Calculated properties

compound	functional	remark	refractive index at 1550 nm
a-Te-As-Ge (25 at.% As and 24 at.% Ge, balance Te)	r2SCAN with HSE06's shift	a learned potential made the glass	4.257
amorphous Ge24As21Ga16Se39	r2SCAN with HSE06's shift	a learned potential made the glass	3.402
a-Ge-Se-Sb (39 at.% Se and 12 at.% Sb, balance Ge)	r2SCAN with HSE06's shift	a learned potential made the glass	4.124
a-Sb-Te-Si-Se (28 at.% Te, 8 at.% Si and 5 at.% Se, balance Sb)	r2SCAN with HSE06's shift	a learned potential made the glass	5.285
a-S-Sb-Se-Ge (31 at.% Sb, 25 at.% Se and 11 at.% Ge, balance S)	r2SCAN with HSE06's shift	a learned potential made the glass	2.898
a-Ge-Te-As (32 at.% Te and 29 at.% As, balance Ge)	r2SCAN with HSE06's shift	a learned potential made the glass	4.717
a-Se-Si-As (32 at.% Si and 24 at.% As, balance Se)	r2SCAN with HSE06's shift	a learned potential made the glass	2.487
amorphous Sb28Si27Se35Te10	r2SCAN with HSE06's shift	a learned potential made the glass	3.633
a-Si-Te-S (32 at.% Te and 25 at.% S, balance Si)	r2SCAN with HSE06's shift	a learned potential made the glass	2.571
a-Te-Sb-Ge (19 at.% Sb and 5 at.% Ge, balance Te)	r2SCAN with HSE06's shift	a learned potential made the glass	5.043
a-Se-Ge-Si (40 at.% Ge and 13 at.% Si, balance Se)	r2SCAN with HSE06's shift	a learned potential made the glass	3.251
amorphous Ge17Sb8Se75	r2SCAN with HSE06's shift	a learned potential made the glass	2.633